## YPtAl2 (space group Cmcm, #63)
r2SCAN results
field gradient Vzz (Pt): 12.3 ×10²¹ V/m²
field gradient's asymmetry (Pt): 0.10

## Ca2YIrO6 (space group P21/c, #14)
r2SCAN results
field gradient Vzz (Ir): 16.5 ×10²¹ V/m²
field gradient's asymmetry (Ir): 0.45
quadrupole coupling size (Ir): 325 MHz
highest NQR line (Ir): 168 MHz

## MgZn4O5 (space group P3m1)
r2SCAN results
rms displacement at 298 K (Mg, c): 0.086 Å
rms displacement at 298 K (Mg, perpendicular to c): 0.075 Å
rms displacement at 298 K (Zn, c): 0.087 Å
rms displacement at 298 K (Zn, perpendicular to c): 0.085 Å
rms displacement at 298 K (O, c): 0.085 Å
rms displacement at 298 K (O, perpendicular to c): 0.081 Å

## SiC (space group P63mc, #186), electron transport
r2SCAN+SOC results
highest power factor over relaxation time (300 K): 9.4 ×10¹⁰ W/(m K² s)
highest power factor over relaxation time (600 K): 28 ×10¹⁰ W/(m K² s)
highest power factor over relaxation time (900 K): 49 ×10¹⁰ W/(m K² s)

## Na2HfSi2O7 (space group P-1, #2), Hf antisite on the Na site, site 2i at 0.26 0.15 0.51, in the growth that favours it most
r2SCAN with HSE06 band edges results
remark: further charges may be stable
formation energy with Fermi level in mid gap: 0.68 eV

## Ca2MnAs2 (space group Ibam)
r2SCAN+SOC results
orbital moments (spins along [−0.17 1 0], Mn): 0.018 μB
orbital moments (spins along [1 0.05 0], Mn): 0.017 μB

## CaIrGa4 (space group Pmma, #51), Mössbauer hyperfine parameters of 193Ir
r2SCAN results
quadrupole splitting (Ir): 0.26 mm/s
field gradient Vzz (Ir): 1.52 ×10²¹ V/m²
field gradient's asymmetry (Ir): 0.85

## melt-quenched amorphous Sb16Se84
HSE06 results
remark: a learned potential made the glass; the network and its density may be an artifact of the potential
computed gap without tail states: 2.149 eV

## Y2CrVO8 (space group F222)
r2SCAN+U results
rms displacement along one axis at 0 K (Y): 0.035 Å
rms displacement along one axis at 0 K (Cr): 0.037 Å
rms displacement along one axis at 0 K (V): 0.037 Å
rms displacement along one axis at 0 K (O): 0.061 Å

## Pd7AuTe2 (space group I4/mmm), 197Au Mössbauer spectrum
r2SCAN results
quadrupole splitting (Au): 0.17 mm/s
field gradient Vzz (Au): 1.57 ×10²¹ V/m²
field gradient's asymmetry (Au): 0.00

## BaAu2Zn5 (space group Immm, #71)
r2SCAN results
quadrupole coupling size (Au): 135 MHz
highest NQR line (Au): 67.7 MHz

## In7AlP8 (space group F-43m, #216), In interstitial
r2SCAN+rVV10 with HSE06 band edges results
remark: further charges may be stable
transition level above valence band (+3/+2): 0.81 eV
transition level below conduction band (+3/+2): 0.89 eV
transition level above valence band (+2/+1): 1.17 eV
transition level below conduction band (+2/+1): 0.53 eV
transition level above valence band (+1/0): 1.69 eV
transition level below conduction band (+1/0): 0.01 eV

## MgZnF4 (space group Pnc2)
r2SCAN results
remark: signs depend on the cell's orientation
Pockels coefficient (r33): 0.05 pm/V

## TiV3N4 (space group Pm-3m, #221), XPS Ti 2p signal, reference: titanium, in space group 194
r2SCAN results
binding energy shift: 1.36 eV
screening part of the shift: 0.04 eV

## FrCuMnF6 (space group P-1, #2)
r2SCAN+U shifted to the HSE06 gap results
onset of direct absorption at 1 per μm: 3.57 eV
computed onset above band gap: 0.08 eV
onset of direct absorption at 10 per μm: 4.09 eV
direct absorption at 589 nm: 0.00 per μm
efficiency of an ideal solar cell 0.5 μm thick by direct absorption: 0.9 %

## orthorhombic antiperovskite Ca3SiO (space group Pnma, #62), O antisite on the Si site, in the growth that favours it most
r2SCAN with HSE06 band edges results
remark: further charges may be stable
formation energy with Fermi level at valence band top (charge +2): 2.34 eV

## CaYIr (space group C2/m, #12), Mössbauer hyperfine parameters of 193Ir
r2SCAN results
quadrupole splitting (Ir): 2.33 mm/s
field gradient Vzz (Ir): 14.3 ×10²¹ V/m²
field gradient's asymmetry (Ir): 0.56

## Ti(SO3)2 (space group P21/c, #14), at 300 K
r2SCAN+U results
median free path (heat carriers): 2.9 nm
median lifetime (heat carriers): 1.4 ps

## MgMnGa2 (space group P4/mmm, #123)
r2SCAN+SOC results
orbital moments (spins along c, Mn): 0.015 μB
orbital moments (spins along a, Mn): 0.011 μB

## PdPt3Cu2 (space group P-3m1, #164)
r2SCAN+SOC results
orbital moments (spins along c, Pd): 0.037 μB
orbital moments (spins along a, Pd): 0.008 μB

## Hf3ZrO8 (space group I-42m), Nb on Hf's site, site 2a at 0 0 0, in the growth that favours it most
r2SCAN with HSE06 band edges results
formation energy with Fermi level at valence band top (charge +1): -3.83 eV
formation energy with Fermi level at valence band top (charge 0): 0.40 eV
formation energy with Fermi level at valence band top (charge -1): 5.01 eV

## LaIrZn2 (space group Cmcm, #63), Mössbauer hyperfine parameters of 193Ir
r2SCAN results
quadrupole splitting (Ir): 5.36 mm/s
field gradient Vzz (Ir): 33.1 ×10²¹ V/m²
field gradient's asymmetry (Ir): 0.55

## Rb2CrF8 (space group C2/m)
r2SCAN results
hole mass (at 5° from c): 40 m_e

## Fe3Co4Ir (space group P4/mmm)
r2SCAN+SOC results
orbital moments (spins along c, Co): 0.056 μB
orbital moments (spins along c, Ir): 0.181 μB
orbital moments (spins along [110], Co): 0.065 μB
orbital moments (spins along [110], Ir): 0.188 μB